First-principles data

DFT (r2SCAN) run on CoMnVS₄ [Cm, #8] (remark: doubtful) finished: volume = 15.7 Å³ per atom
SevenNet-0 (machine-learned potential) run on Nb₁₄FePt [P4/mmm, #123], neutral V_{Nb} defect (site 3 of 5), pure-element reservoirs, 32-atom supercell finished: formation enthalpy = 1.51 eV
DFT (r2SCAN) run on Cr2C [R-3m], (11-20) surface, 5.5 Å film (remark: doubtful: it includes the strain energy of another functional's geometry) finished: surface formation energy = 3.39 J/m²
DFT (LDA) run on In12SnBi3 [P4/mmm], neutral In-on-Bi antisite (site 2 of 2), 32-atom cell (remark: doubtful) finished: electronic DOS in a window of about ±0.4 eV centered on the Fermi energy = 0.455 states/eV per atom
HISS+SOC run on V2Se [P4/nmm], sheet, 1 layer finished: calculated bandgap = 0.00 eV
PET-OMat-S (machine-learned potential) run on TiSn₂PtSe₈ [P2/m, #10], neutral Pt_{Se} defect (next to 2 Sn and 1 Ti), pure-element reservoirs, 24-atom supercell (remark: doubtful: it includes the strain energy of another functional's geometry) finished: formation enthalpy = 0.73 eV
hybrid DFT (HSE06) run on BeH₂O₂ [P2₁2₁2₁, #19], Se_{O} defect (site 2 of 2), on 1 of 16 sublattice sites finished: lattice parameter along the a axis = 4.896 angstrom, unit-cell edge length b = 4.696 angstrom, cell length c = 7.292 angstrom, average distance from the dopant site to its nearest neighbor = 1.452 angstrom, ΔV/V (per-atom volumes) = 13.98 %
hybrid DFT (HSE06) run on SrRhNiGa₂ [I4̄m2, #119], (100) slab, film 6.2 angstroms in thickness finished: workfunction = 3.43 eV
DFT (r2SCAN) run on Ti₂Co [I4/mmm, #139] finished: lattice parameter along the a axis = 3.003 angstrom, cell length c = 9.608 angstrom, ρ_calc = 5.927 g/cm³, mean nearest-neighbour distance = 2.593 angstrom, avg. distance from Co to its 8 NNs = 2.593 angstrom
DFT (r2SCAN) run on TiNi₄P₂ [P4₂/mnm, #136], (001) slab, film 8.8 angstroms in thickness finished: workfunction = 4.70 eV
DFT (r2SCAN) run on Ge2BiSb3Te8 [Cm], neutral Te vacancy (site 7 of 8), 42-atom cell, from the pure elements (remark: doubtful: it includes the strain energy of another functional's geometry) finished: formation enthalpy = 1.38 eV
SevenNet-0 (machine-learned potential) run on Pt₂Ag₃ [P4₂/m, #84] (remark: without LO-TO splitting) finished: highest Γ-point phonon frequency = 159 cm^-1
DFT-PBEsol run on IrPt₄Pd₃ [I4/mmm, #139], (100) slab, film 3.9 angstroms in thickness (remark: doubtful) finished: electronic DOS in a window of about ±0.2 eV centered on the Fermi energy = 1.646 states/eV per atom
hybrid DFT (HSE06) run on A15 Ti3Ir [Pm-3n], Cu substituting for Ti, 1 in 24 finished: substitutional energy = 0.52 eV
LAK run on chalcopyrite zinc silicon phosphide, W_{Si} defect, on 1 of 8 sublattice sites finished: cell spin magnetic moment = 2 Bohr magnetons, maximum local spin moment = 1.544 Bohr magnetons
TM run on Pb₄CdS₅ [I4/m, #87], (001) slab, film 5.9 angstroms in thickness finished: electron affinity χ = 2.78 eV
DFT-PBEsol run on Zn₆SeTe₅ [Pm, #6], neutral V_{Te} defect (site 4 of 5), pure-element reservoirs, 24-atom supercell finished: formation enthalpy = 3.30 eV
hybrid DFT (HSE06) run on Ba₂GaAl [R3m, #160], neutral Ga_{Al} defect, 28-site supercell finished: electronic DOS in a window of about ±0.4 eV centered on the Fermi energy = 0.614 states/eV per atom
DFT (r2SCAN) run on Ta₆GaSb [Pm3̄, #200], neutral Sb_{Ta} defect, pure-element reservoirs, 32-atom supercell finished: formation enthalpy = 0.91 eV
DFT-PBEsol run on Zn₃S₂Te [Imm2, #44] finished: electron band mass = 0.13 mₑ
vdW-DF3-opt2 run on LaAgMo2O8 [I-4], Cu substituting for Ag, 1 in 4 finished: calculated largest spacing between adjacent energy levels near the Fermi level = 1.182 eV, calculated electronic gap between occupied and empty levels = 1.182 eV
SOGGA run on Sc₃Zn₄Si₂ [P6̄2m, #189], (101̄0) slab, film 11.1 angstroms in thickness finished: electronic DOS in a window of about ±0.2 eV centered on the Fermi energy = 0.415 states/eV per atom
DFT (r2SCAN) run on Ba₂AgZn₃In₄ [P4̄m2, #115], neutral Ba_{In} defect (site 2 of 3), pure-element reservoirs, 30-atom supercell (remark: doubtful) finished: formation enthalpy = 0.96 eV
DFT-PBEsol run on Zr₄FeGa [P4/mcc, #124], (110) slab, film 4.6 angstroms in thickness finished: workfunction = 3.42 eV